Q: What does r²SCAN + spin-orbit coupling give for rhombohedral Li₈Pb₃ (R3̄m) (DFT-r2SCAN optimised crystal structure)?
A: The v_F (Fermi-surface average) is 7.25 ×10⁵ m/s.

Task: estimate the PBEsol result for NiAs-type PbPt (DFT-r2SCAN optimised crystal structure).
Answer: v_F (Fermi-surface average) 8.98 ×10⁵ m/s

Task: estimate the LAK result for Rh2Al9 (P21/c) (r2SCAN structure, axes a < b < c).
Answer: v_F (Fermi-surface average) 6.42 ×10⁵ m/s

Q: What does LAK give for tetragonal As₂CaRu₂ (I4/mmm) (DFT-r2SCAN optimised crystal structure)?
A: The v_F (Fermi-surface average) is 6.39 ×10⁵ m/s.

Q: What does LAK give for L12 NbRu₃ (Pm3̄m) (DFT-r2SCAN optimised crystal structure)?
A: The v_F (Fermi-surface average) is 6.49 ×10⁵ m/s.

Q: What does PBEsol give for orthorhombic iodine (Immm) (r²SCAN geometry, a < b < c setting) (remark: without dispersion, so weakly bound layers or chains may lie too far apart; the lattice has imaginary phonons at 295 K in one or more functionals)?
A: The v_F (Fermi-surface average) is 12.6 ×10⁵ m/s.

Task: estimate the r²SCAN result for TiCuGe (Pnma) (r2SCAN structure, axes b < a < c).
Answer: v_F (Fermi-surface average) 2.53 ×10⁵ m/s

Q: What does HSE06 give for rock-salt SnP (Fm-3m) (r2SCAN structure)?
A: The v_F (Fermi-surface average) is 15.6 ×10⁵ m/s.